Computed values

compound  symmetry  system  functional  remark  ⁶⁹Ga isotropic hyperfine coupling [MHz]  b(⁶⁹Ga) (axial hf term, A∥ = a + 2b) [MHz]
gallium nitride  -  Sc_Ga–Vac_N pair, charge +2, spin 1/2, about Cs symmetry, nucleus: Ga with 4 N at 1.93 to 2.00 Å, 5.52 Å from the atom with the most spin, mean of 2 alike  DD-PBE0 on HSE06 geometries  rough, as it's sensitive to the k-mesh; the isotropic part lacks core polarization  28.1  2.10
beta-gallium oxide  C2/m  point defect Mo_Ga, charge 0, spin 3/2, on the Ga site with 6 O at a mean 2.00 Å, about Cs symmetry, nucleus: Ga with 4 O at 1.83 to 1.86 Å, 3.33 Å from the atom with the most spin  r2SCAN on HSE06 geometries  the isotropic part lacks core polarization; in a test radical the isotropic part was over 25% off the all-electron value  18.6  0.76
zinc-blende GaP  F-43m  Si on Ga's site next to a vacancy of P, charge +1, spin 1/2, about Cs symmetry, nucleus: Ga with 4 P at 2.35 to 2.39 Å, 3.9 Å from the atom with the most spin  hybrid DFT (HSE06)  this charge is never the stable one; the isotropic part lacks core polarization  64.0  6.25
zinc-blende GaAs  F-43m  Ga on As's site next to O on As's site, charge 0, spin 1/2, about C1 symmetry, nucleus: Ga with 3 As at 2.46 to 2.50 Å and 1 Ga at 2.49 Å, 2.49 Å from the atom with the most spin  DD-PBE0 on HSE06 geometries  the isotropic part lacks core polarization  263  22.2